Task: estimate the r2SCAN meta-GGA result for Mo_i in amorphous Ge2As3Se5 (q = +2, midgap Fermi level, mean over the most stable site in each supercell) (remark: not checked against measurements; a learned potential made the glass; the guest binds to a flaw of the glass in some cells).
Answer: solution energy relative to bulk Mo 1.37 eV and solution energy relative to an isolated Mo atom -4.25 eV

Task: estimate the PBEsol on r2SCAN geometries result for Os_C in hexagonal molybdenum carbide MoC (#187) (remark: not checked against measurements).
Answer: solution energy of Os relative to bulk Os and diamond 7.60 eV

Task: estimate the PBEsol on r2SCAN geometries result for Pd_i in amorphous Ru72B28 (relaxed from the largest voids, site-averaged) (remark: not checked against measurements; a learned potential made the glass).
Answer: solution energy relative to bulk Pd 1.26 eV and solution energy at the saddle point of the lowest-barrier hop, relative to bulk Pd 3.23 eV

Task: estimate the PBEsol on r2SCAN geometries result for Cd_Si in cubic molybdenum silicide Mo3Si (#223) (remark: not checked against measurements).
Answer: defect formation energy of dissolved Cd, chemical potentials fixed by bulk Cd and bulk Si 2.71 eV

Q: What does RPBE on r2SCAN geometries give for an extra La atom in amorphous W36Si14N50 (relaxed from the largest voids, mean over sites) (remark: not checked against measurements; a learned potential made the glass; the glass settled further at some sites)?
A: The solution energy relative to bulk La is -2.17 eV.

Task: estimate the r2SCAN+rVV10 on rescaled r2SCAN geometries result for S_i in hexagonal tantalum silicide TaSi2 (#180) (lowest-energy site, S referenced to gas-phase S2) (remark: not checked against measurements).
Answer: E_sol (no ZPE) 4.46 eV and dissolution energy with r2SCAN zero-point correction 4.50 eV

Q: What does r2SCAN meta-GGA give for Ag_i in amorphous Si4O5N2 (q = -1, midgap Fermi level, mean over the most stable site in each supercell) (remark: not checked against measurements; a learned potential made the glass)?
A: The solution energy relative to bulk Ag is 2.16 eV and the solution energy relative to an isolated Ag atom is -0.71 eV.

Task: estimate the RPBE on r2SCAN geometries result for Cd on Ta's site in TaC (Fm-3m) (remark: not checked against measurements).
Answer: defect formation energy of dissolved Cd, chemical potentials fixed by bulk Cd and bulk Ta 5.25 eV

Task: estimate the r2SCAN meta-GGA result for Y_Nb in cubic niobium carbide NbC (#225) (remark: not checked against measurements).
Answer: defect formation energy of dissolved Y, chemical potentials fixed by bulk Y and bulk Nb 0.66 eV

Task: estimate the PBEsol on r2SCAN geometries result for Sn on C's site in W2C (P-31m) (the lowest of the inequivalent sites) (remark: not checked against measurements).
Answer: solution energy of Sn relative to bulk Sn and diamond 7.49 eV

Task: estimate the DD-PBE0 on r2SCAN geometries result for Y_i in amorphous Ta3N5 (q = +3, midgap Fermi level, mean over the most stable site in each supercell) (remark: not checked against measurements; a learned potential made the glass).
Answer: solution energy relative to an isolated Y atom -10.15 eV

Task: estimate the RPBE on r2SCAN geometries result for Mg_Si in orthorhombic iridium silicide IrSi (#62) (element-rich limits at μi = μi(pure element) or where a vacancy formation energy reaches zero, other compounds neglected) (remark: not checked against measurements).
Answer: Mg impurity formation energy in the Ir-rich limit, referenced to bulk Mg 0.17 eV and Mg impurity formation energy in the Si-rich limit, referenced to bulk Mg 1.49 eV

Task: estimate the HSE06 on r2SCAN geometries result for an extra Ni atom in amorphous GeS2 (charge +2, Fermi level at mid-gap, mean over cells' lowest sites) (remark: not checked against measurements; a learned potential made the glass; the guest binds to a flaw of the glass in some cells).
Answer: solution energy relative to an isolated Ni atom -2.32 eV

Task: estimate the RPBE on r2SCAN geometries result for Be_i in tetragonal Ti2CN (#141) (atomically ordered alloy) (remark: not checked against measurements).
Answer: solution energy of Be relative to bulk Be 3.15 eV

Q: What does optB86b-vdW on r2SCAN geometries give for Cu on Al's site in AuAl2 (Fm-3m) (remark: not checked against measurements)?
A: The defect formation energy of dissolved Cu, chemical potentials fixed by bulk Cu and bulk Al is 0.90 eV.

Task: estimate the RPBE on r2SCAN geometries result for Cd on Ni's site in Ni2Si (Pnma) (the lowest of the inequivalent sites, rich limits set by the pure elements or spontaneous vacancies, ignoring other compounds) (remark: not checked against measurements).
Answer: Cd impurity formation energy in the Ni-rich limit, referenced to bulk Cd 2.58 eV and Cd impurity formation energy in the Si-rich limit, referenced to bulk Cd 1.81 eV

Task: estimate the r2SCAN+rVV10 on r2SCAN geometries result for Ge_i in amorphous Si2N2O (q = +2, midgap Fermi level, mean over the most stable site in each supercell) (remark: not checked against measurements; a learned potential made the glass; the guest binds to a flaw of the glass in some cells).
Answer: solution energy relative to bulk Ge 3.07 eV and solution energy relative to an isolated Ge atom -0.99 eV

Q: What does optB86b-vdW on r2SCAN geometries give for Pt_Si in orthorhombic titanium silicide TiSi2 (#63) (lowest-energy inequivalent site) (remark: not checked against measurements)?
A: The defect formation energy of dissolved Pt, chemical potentials fixed by bulk Pt and bulk Si is -0.88 eV.

Task: estimate the optB86b-vdW on r2SCAN geometries result for Cu_i in orthorhombic titanium silicide TiSi (#62) (remark: not checked against measurements).
Answer: solution energy of Cu relative to bulk Cu 2.55 eV

Task: estimate the r2SCAN meta-GGA result for Cl trapped at a vacancy of B in ZrB2 (P6/mmm) (Cl next to 3 B and 6 Zr, including the vacancy's formation, Cl taken from HCl with release of H2, removed B referred to the pure element) (remark: not checked against measurements).
Answer: E_sol (no ZPE) 8.84 eV and ZPE-corrected solution energy 8.83 eV

Q: What does optB86b-vdW on r2SCAN geometries give for Ge_Mo in cubic Mo3Al intermetallic (#223) (remark: not checked against measurements)?
A: The defect formation energy of dissolved Ge, chemical potentials fixed by bulk Ge and bulk Mo is 1.57 eV.

Q: What does r2SCAN meta-GGA give for the V_Ru–P complex in tetragonal ruthenium oxide RuO2 (#136) (relative to the defect-free crystal, P adjacent to 6 O, PH3 as P source and H2 as by-product, pure Ru as reservoir for the removed Ru) (remark: not checked against measurements; run without spin, though r2SCAN would give the crystal moments)?
A: The E_sol (no ZPE) is -1.80 eV and the ZPE-corrected solution energy is -1.97 eV.

Q: What does RPBE on r2SCAN geometries give for La_Al in cubic OsAl intermetallic (#221) (element-rich limits at μi = μi(pure element) or where a vacancy formation energy reaches zero, other compounds neglected) (remark: not checked against measurements)?
A: The La impurity formation energy in the Os-rich limit, referenced to bulk La is 3.12 eV and the La impurity formation energy in the Al-rich limit, referenced to bulk La is 3.84 eV.

Q: What does PBEsol on r2SCAN geometries give for a substitutional vanadium atom in cubic W (#223) (lowest-energy inequivalent site) (remark: not checked against measurements)?
A: The solution energy of V relative to bulk V is -0.21 eV.

Task: estimate the RPBE on r2SCAN geometries result for interstitial Ti in NbB2 (P6/mmm) (remark: not checked against measurements; it pushes an atom of B off its site).
Answer: solution energy of Ti relative to bulk Ti 9.08 eV

Q: What does r2SCAN+rVV10 on rescaled r2SCAN geometries give for the V_Si–S complex in cubic nickel silicide Ni3Si (#221) (S adjacent to 12 Ni, relative to the defect-free crystal and gas-phase S2, pure Si as reservoir for the removed Si) (remark: not checked against measurements)?
A: The E_sol (no ZPE) is 1.70 eV and the dissolution energy with r2SCAN zero-point correction is 1.70 eV.

Task: estimate the PBEsol on rescaled r2SCAN geometries result for the V_P–C complex in hexagonal molybdenum phosphide MoP (#187) (6-fold Mo-coordinated C, relative to the defect-free host, chemical potentials of diamond and pure P) (remark: not checked against measurements).
Answer: E_sol (no ZPE) 2.36 eV

Task: estimate the r2SCAN meta-GGA result for the V_N–C complex in hexagonal titanium aluminum nitride Ti2AlN (#194) (relative to the defect-free crystal, C adjacent to 6 Ti, CH4 as C source and H2 as by-product, pure N as reservoir for the removed N) (remark: not checked against measurements).
Answer: E_sol (no ZPE) 3.08 eV and ZPE-corrected solution energy 2.53 eV

Task: estimate the PBEsol on r2SCAN geometries result for Pd on Ti's site in TiTaN2 (I41/amd) (an ordered alloy) (remark: not checked against measurements).
Answer: defect formation energy of dissolved Pd, chemical potentials fixed by bulk Pd and bulk Ti 5.36 eV

Task: estimate the optB86b-vdW on r2SCAN geometries result for Mg_Al in cubic PtAl2 intermetallic (#225) (remark: not checked against measurements).
Answer: defect formation energy of dissolved Mg, chemical potentials fixed by bulk Mg and bulk Al 0.46 eV

Task: estimate the RPBE on r2SCAN geometries result for Pd on N's site in WN (Pm-3m) (rich limits set by the pure elements or spontaneous vacancies, ignoring other compounds) (remark: not checked against measurements).
Answer: Pd impurity formation energy in the W-rich limit, referenced to bulk Pd 3.07 eV and Pd impurity formation energy in the N-rich limit, referenced to bulk Pd 3.55 eV

Q: What does RPBE on r2SCAN geometries give for Zn on W's site in WC (P-6m2) (rich limits set by the pure elements or spontaneous vacancies, ignoring other compounds) (remark: not checked against measurements)?
A: The Zn impurity formation energy in the W-rich limit, referenced to bulk Zn is 4.67 eV and the Zn impurity formation energy in the C-rich limit, referenced to bulk Zn is 4.26 eV.